compound	case	method	remark	result
reaction Co(CH2CHCH2)(CO)3(g) → Co(s) + 1/2 C2H4(g) + C2H2(g) + 3 CO(g) + 1/2 H2(g)	-	ωB97M(2) with measured sublimation enthalpies	the same calculation in ωB97M-V missed its lab check	heat of reaction at 298 K (ΔH) 5.85 eV
an O vacancy holding one H in amorphous In-Zn oxide (In:Zn = 5:1)	12 sampled sites that can trap electrons, Fermi level at the conduction band minimum	HISS	a learned potential made the glass; not checked against measurements	proportion of sites with a stable charge of +1 100 %
gas-phase reaction WF6 + Si(NH2)4 → W(NH2)F5 + SiF(NH2)3	second reactant: a molecular model of an amino group; surface modeled: silicon nitride	CCSD(T)//ωB97X-D3(BJ)	not checked against measurements	298 K reaction enthalpy -57.2 kJ mol⁻¹
gaseous aluminium trichloride dimer (Al2Cl6)	Al atom (bonded to 4 Cl; one of 2 alike), isolated molecule	r2SCAN ΔSCF on r2SCAN+rVV10 geometries	its lab check passed, but lacked some of these elements	Al 2p3/2 BE shift from Al with 3 bonded Cl neighbors in AlCl3 vapor -0.03 eV; Al 2p3/2 XPS shift due to initial-state effects, relative to Al with 3 bonded Cl neighbors in AlCl3 vapor 0.27 eV; final-state contribution to the Al 2p3/2 core-level shift relative to Al bonded to 3 Cl in gas-phase AlCl3 -0.30 eV
aqueous cleavage of the Si-H bond of Si(OSiH3)3-H (a cluster model of silicon's native oxide) by acid hydrolysis with H3O⁺	associative pathway, 3 additional explicit waters, etchant concentration 1 mol/L	ωB97M-V/SMD//B3LYP-D4	this method missed its lab check; probably too high, as the hydronium must stay beside the bond	complexation free energy at 25 °C (reactant complex minus separated reactants) 42.0 kJ mol⁻¹; relative Gibbs energy of TS1 (Si-O formation, 25 °C, separated reactants taken as zero) 96.2 kJ mol⁻¹; G(adduct intermediate) − G(separated reactants) at 25 °C 93.7 kJ mol⁻¹; Gibbs energy ΔG of the second TS (silicon–hydrogen bond cleavage and 2 hydrogen transfers) relative to the separate reactants at 25 °C 141.2 kJ mol⁻¹; Gibbs free energy of the product complex relative to the separated reactants at 25 °C -36.7 kJ mol⁻¹
isolated neutral Mg–Ar atom pair	sign convention: + for a positive Ar end, state: lowest found	scalar-relativistic r2SCAN	-	dipole moment function μ(R) at R = 0.4 Å 1.16 D; dipole moment function μ(R) at R = 0.45 Å -0.63 D; dipole moment function μ(R) at R = 0.5 Å -0.20 D; dipole moment function μ(R) at R = 0.6 Å -0.20 D; dipole moment function μ(R) at R = 0.7 Å 2.94 D; dipole moment function μ(R) at R = 0.8 Å 3.38 D
low-density amorphous structure of InGaZnO4 at 5.53 grams per cubic centimetre	O atom (bonded to 2 In and 1 Ga; to 2 In and 2 Ga without the defect; 3.04 Å from the defect) at interstitial H (charge -1; as H on metal; nearest metals In at 1.9 Å, In at 2.3 Å, Ga at 3.2 Å, In at 3.2 Å and In at 3.3 Å)	DFT (r2SCAN)	not checked against measurements; a learned potential made the glass; usually not the lowest form at this charge; without the cell's charged background, about 0.2 eV higher per unit of positive charge; with the core hole its sign may differ	initial-state oxygen 1s core-electron binding energy minus its mean value in the film without defects 0.19 eV; initial-state contribution to the O 1s binding energy shift, referenced to the same atom with no defect present -0.30 eV
F⁻ attack on a Si(OSiH3)2(OH)-OH cluster representing SiO2 with Si–O bond rupture in aqueous medium	associative pathway, 3 additional explicit waters, etchant concentration 1 mol/L	r2SCAN-D4/SMD//B3LYP-D4	this method missed its lab check; the change with temperature is unreliable	log10 of the per-bond transition state theory rate in s⁻¹ at 80 °C in 1 M etchant -0.4
bilayer van der Waals heterostructure of PtS2 on GaS with parallel AbbA BcA stacking	stacking written from the bottom layer up, anion sites capitalized, lattice mismatch fully accommodated by strain	HSE06 on r2SCAN+rVV10 geometries	not checked against measurements	VBM relative to the vacuum level above (at 0.23 of the way from Γ to K) -6.619 eV; wavefunction weight on layer 1 from the bottom at the valence band edge Ev 54 %; wavefunction weight on layer 2 from the bottom at the valence band edge Ev 46 %; conduction-band minimum E_CBM at fractional position 0.46 along Γ→M, with the vacuum level above set to zero -4.380 eV; layer-projected weight of the conduction band minimum (CBM) on layer 1 from the bottom 3 %; layer-projected weight of the conduction band minimum (CBM) on layer 2 from the bottom 97 %
bare Pnma-NiSi(010) (shortest cell edge along b)	Mg atom (bonded to 5 C, and to 2 Ni and Si of the surface) of intact adsorbed MgCp2, adsorbate coverage of 0.89 per nm²	PBEsol ΔSCF on r2SCAN+rVV10 geometries	not checked against measurements; the thin slab distorts; the surface is metastable, as it has a lower form; partly dissociated, with a bond stretched by over 18%; at best metastable, as a reacted form is lower	core-level Mg 2p3/2 binding-energy shift (relative to Mg bonded to 10 C in gaseous MgCp2, after adding the adsorbate-free surface's work function) -1.46 eV
β-Si3N4	point defect Ir_i, overall spin moment 1 μB when the defect charge is +2, 2 μB when it is +1	DD-r2SCAN	such values missed their lab check	vertical optical emission energy, conduction band to defect, charge +2 before capture 3.90 eV; vertical photoionisation energy for electron release from charge state +1 6.21 eV; vertical PL energy, valence band hole captured by the defect at q = +1 0.74 eV; vertical optical transition energy for hole ionization at q = +2 3.05 eV
Si	point defect Bi_Si, overall spin moment 0 μB when the defect charge is +1, 1 μB when it is 0	hybrid DFT (HSE06)	depends on the cell's size; such barriers missed their lab check, and real ones can be far lower	classical activation energy for electron capture at charge +1, from the CC diagram 0.01 eV; Eb (Marcus), electron capture, q = +1 0.01 eV